orthorhombic AuSb (010) (#62), d_slab = 7.6 Å by r²SCAN (remark: doubtful) -> γ_surf 0.64 J m-2
orthorhombic GaAlBN3 (#36) by HSE06 -> theoretical max. energy gap near EF 5.002 eV, theoretical energy separation between the highest filled and lowest empty states 5.002 eV
tetragonal Ga5AlSn (#123) by PBEsol -> near-Fermi-level density of states (DOS, window half-width ≈ 0.4 eV) 0.393 states/eV per atom
ScWN3 (P21/m), (010) surface, 5.2 Å film by MACE-MPA-0 (machine-learned potential) -> γ_surf 1.29 J m-2
orthorhombic Li2Tl (#63), Ag(Tl) defect, 1 in every 12 substituted by r2SCAN+SOC -> near-Fermi-level density of states (DOS, window half-width ≈ 0.4 eV) 0.279 states/eV per atom
Rb2UO4 (I4/mmm), neutral U vacancy, 35-atom cell by PBEsol -> net μ_spin per cell 5.991 μ_B, largest on-site spin moment 0.843 μ_B
ZrGaSe (P4/nmm) by PBEsol -> near-Fermi-level density of states (DOS, window half-width ≈ 0.4 eV) 0.488 states/eV per atom
trigonal Cs3RbKNaAs2 (#156) by r²SCAN (remark: doubtful) -> hole conductivity effective mass (directional harmonic mean) 2.452 mₑ